Computed values

dissociation of adsorbed CH3NH into adsorbed CH2NH and H on Mo/Si-terminated tetragonal MoSi2(110) by RPBE//rev-vdW-DF2 => activation energy (Ea) relative to the adsorbed reactant state 1.09 eV
amorphous SiO2 with 4.1 OH/nm², band of the rock of CH2 bonded to two C (mixed with the rock of CH3 bonded to C; one mode per cell) at the reacting site before the step O-H* + O-Ru(EtCp)* → (O)2Ru* + EtCpH (earlier: Ru(EtCp)(dmpd) binds at O-H and loses dmpd as Hdmpd; dmpd = 2,4-dimethylpentadienyl), 1.5 nm² per periodic cell by r2SCAN+rVV10 (remark: not checked against measurements; one small patch, and a learned potential made the glass) => absolute IR intensity A per cell (E-field perpendicular to the surface) 0.0 km/mol
missing oxygen atom in amorphous In-Sn oxide with an In-to-Sn atomic ratio of 5:1, averaged over sites, EF = CBM, ½O2 reference by r2SCAN (remark: a learned potential made the glass; not checked against measurements) => formation energy in charge state +2 1.54 eV
BP (space group F-43m) doped with 6.7×10²⁰ cm⁻³ Si occupying 1.56% of the P sublattice, periodic dopants in the neutral charge state, lattice vectors of the r2SCAN-relaxed undoped host, spin-orbit effects omitted by TASK on r2SCAN geometries (remark: the same calculation in HSE06 missed its lab check) => theoretical bandgap shift of the undoped host with the same number of holes and a uniform compensating background 0.010 eV, Drude effective mass of the pure host with as many valence-band holes on a homogeneous negative background 0.354 m_0, unscreened plasma energy of the undoped host at the same hole concentration with a jellium background 1.62 eV
free-standing (111)-cut slab of Pbca TiO2 (brookite) containing 4 layers of metal atoms, indexed with a = 9.2 Å, b = 5.4 Å, c = 5.1 Å, coverage of 7 H2O per 74 Å² on each surface by r2SCAN+rVV10 (remark: not checked against measurements) => average cation Bader charge in cation layer 1 from the surface (averaged over both surfaces) 2.34 e, average cation Bader charge in cation layer 2 from the surface (averaged over both surfaces) 2.35 e
diamond cubic silicon (Fd-3m), gold substitutional paired with a sodium interstitial, total magnetic moment 0 μB for q = 0 and 1 μB for q = -1, metastable configuration at q = 0 by r2SCAN (remark: the spin is unsure; a lower electronic state was found; other motions may carry the capture; the carrier changes its orbital on the way; such barriers missed their lab check, and real ones can be far lower) => Marcus-theory energy barrier to hole capture, initial charge -1 0.56 eV
the aqueous cleavage of the Si-O bond of Si(CH3)2(OH)-OSi(OH)3 (a cluster model of a low-k organosilicate) by H2F3⁻, 3 further explicit waters, etchant at 1 mol/L, associative path by B3LYP-D4/C-PCM (remark: this method missed its lab check) => free energy difference at 25 °C between the two points that fix the ωB97M-V barrier (upper minus lower) 84.9 kJ/mol
beryllium-doped GaAlAs2 (P-4m2) containing 6.8×10²⁰ cm⁻³ of substitutional Be_Al (6.25% of that sublattice), non-SOC calculation, ordered alloy host at its undoped r2SCAN lattice constants, periodic neutral impurity array by TASK on r2SCAN geometries (remark: the same calculation in HSE06 missed its lab check) => rigid-band optical effective mass of the undoped host along the c axis at the same hole density 0.475 m_0, optical (conductivity) effective mass of holes normal to the c axis (undoped host, RBA, same carrier density) 0.480 m_0